ScAuIn5 (P4/mmm), neutral Sc_{In} center (12-fold site), simulation box of 28 atoms by mBEEF => average DOS within approximately ±0.4 eV of the Fermi level 0.440 states/eV per atom
LuB2C (Pbam), neutral V_{Lu} center, simulation box of 32 atoms by MS0 => average DOS within approximately ±0.4 eV of the Fermi level 0.164 states/eV per atom
Pt2CuAl (P4/mmm), Ni substituting for Cu, 1 in 8 by r2SCAN+rVV10 => average DOS within approximately ±0.4 eV of the Fermi level 0.288 states/eV per atom
La4Br5Cl (C2/m), neutral V_{Br} center (site 2 of 3), simulation box of 30 atoms by DFT (r2SCAN) => average DOS within approximately ±0.4 eV of the Fermi level 0.527 states/eV per atom
Y6SbP2S3 (C2/m), Te_{P} center, with 25% tellurium by DFT-PBEsol => average DOS within approximately ±0.4 eV of the Fermi level 0.342 states/eV per atom
Y3VPd12 (P4/mmm), neutral B interstitial, 32-atom cell by DFT-PBEsol => average DOS within approximately ±0.4 eV of the Fermi level 0.363 states/eV per atom, spin polarization P close to the Fermi level 35.90 %, total magnetization of the cell 0.968 μ_B, maximum local spin moment 0.629 μ_B
LaRhGe2 (Cmcm), neutral Rh vacancy, 32-atom cell by hybrid DFT (HSE06) => average DOS within approximately ±0.4 eV of the Fermi level 0.404 states/eV per atom
gamma-TiAl by r2SCAN-L => average DOS within approximately ±0.4 eV of the Fermi level 0.867 states/eV per atom
NiAs-type AlP, neutral V_{P} center, simulation box of 48 atoms by HSEsol => average DOS within approximately ±0.4 eV of the Fermi level 0.102 states/eV per atom
Cu3PS4 (P-43m), neutral P_{Cu} center, simulation box of 32 atoms by DFT (r2SCAN) => average DOS within approximately ±0.4 eV of the Fermi level 0.101 states/eV per atom
PdAu2Cu4Sn5 (P3m1), Ni_{Cu} center (site 1 of 4), substitution level 1/12 by SOGGA => average DOS within approximately ±0.4 eV of the Fermi level 0.420 states/eV per atom
TiSi2NbC4 (P3m1), neutral Ti vacancy, 32-atom cell by DFT-PBEsol => average DOS within approximately ±0.4 eV of the Fermi level 0.329 states/eV per atom